Within PBEsol+DMFT at 600 K with U = 8.3 eV, Ti3VO8 (Cmmm, no. 65) (u: 8.3, double counting: following, kelvin: 600) is found to have a magnetic ions' share of the states at the poorer edge of the gap by DMFT, taken as 0 if there is no gap or a wide band sets it of 66 %.
CsPdF4 (P4/mbm) (j: 0.35, double counting: following, kelvin: 600) was studied in PBEsol+DMFT at 600 K with J = 0.35 eV, where its magnetic ions' share of the states at the poorer edge of the gap by DMFT, taken as 0 if there is no gap or a wide band sets it equals 0.0 %.
Na4Ti3O6 (R-3m, no. 166) (double counting: fixed, kelvin: 600) was studied in PBEsol+DMFT at 600 K with a fixed double counting, where its magnetic ions' share of the states at the poorer edge of the gap by DMFT, taken as 0 if there is no gap or a wide band sets it equals 0.0 %.
Within PBEsol+DMFT at 600 K, CoHfF6 (P-1) (double counting: following, kelvin: 600) is found to have a magnetic ions' share of the states at the poorer edge of the gap by DMFT, taken as 0 if there is no gap or a wide band sets it of 9 % and a mean lasting moment of the Co atoms by DMFT of 2.9 μB.
Within PBEsol+DMFT at 600 K, SrLaV2O6 (Fm-3m, no. 225) (double counting: following, kelvin: 600) is found to have a magnetic ions' share of the states at the poorer edge of the gap by DMFT, taken as 0 if there is no gap or a wide band sets it of 0.0 %.
Within PBEsol+DMFT at 600 K with a fixed double counting, HfMnAl (Amm2, no. 38) is found to have a magnetic ions' share of the states at the poorer edge of the gap by DMFT, taken as 0 if there is no gap or a wide band sets it of 0.0 % and a mean lasting moment of the Mn atoms by DMFT of 1.7 μB.
Within PBEsol+DMFT at 600 K with a fixed double counting, FeNiSi (P6_3/mmc, no. 194) (double counting: fixed, kelvin: 600) is found to have a magnetic ions' share of the states at the poorer edge of the gap by DMFT, taken as 0 if there is no gap or a wide band sets it of 0.0 %.
Within PBEsol+DMFT at 600 K with a fixed double counting, LuCo3Ni2 (P6/mmm, no. 191) (double counting: fixed, kelvin: 600) is found to have a magnetic ions' share of the states at the poorer edge of the gap by DMFT, taken as 0 if there is no gap or a wide band sets it of 0.0 % and a mean lasting moment of the Co atoms by DMFT of 0.7 μB.
Within PBEsol+DMFT at 600 K with a fixed double counting, Mn3Rh4As (Im-3m) (double counting: fixed, kelvin: 600) is found to have a magnetic ions' share of the states at the poorer edge of the gap by DMFT, taken as 0 if there is no gap or a wide band sets it of 0.0 % and a mean lasting moment of the Mn atoms by DMFT of 3.9 μB.
Within PBEsol+DMFT at 600 K with a fixed double counting, LiFeCoGe (F-43m, no. 216) (double counting: fixed, kelvin: 600) is found to have a magnetic ions' share of the states at the poorer edge of the gap by DMFT, taken as 0 if there is no gap or a wide band sets it of 0.0 %.
FeB3O6 (P6_3/m, no. 176) (double counting: following, kelvin: 600) was studied in PBEsol+DMFT at 600 K, where its magnetic ions' share of the states at the poorer edge of the gap by DMFT, taken as 0 if there is no gap or a wide band sets it equals 51 %.
Within PBEsol+DMFT at 600 K with a fixed double counting, LaNi8 (R-3m) (double counting: fixed, kelvin: 600) is found to have a magnetic ions' share of the states at the poorer edge of the gap by DMFT, taken as 0 if there is no gap or a wide band sets it of 0.0 %.
Within PBEsol+DMFT at 600 K with a fixed double counting, CsCl-type MnNi (double counting: fixed, kelvin: 600) is found to have a magnetic ions' share of the states at the poorer edge of the gap by DMFT, taken as 0 if there is no gap or a wide band sets it of 0.0 %.
Ni4O5 (I4/m, no. 87) (double counting: following, kelvin: 600) was studied in PBEsol+DMFT at 600 K, where its magnetic ions' share of the states at the poorer edge of the gap by DMFT, taken as 0 if there is no gap or a wide band sets it equals 0.0 %.
NiMn2O4 (Imma, no. 74) (double counting: following, kelvin: 600) was studied in PBEsol+DMFT at 600 K, where its magnetic ions' share of the states at the poorer edge of the gap by DMFT, taken as 0 if there is no gap or a wide band sets it equals 37 %.
low-temperature CrI3 was studied in PBEsol+DMFT at 600 K, where its magnetic ions' share of the states at the poorer edge of the gap by DMFT, taken as 0 if there is no gap or a wide band sets it equals 40 % and its mean lasting moment of the Cr atoms by DMFT equals 3.3 μB.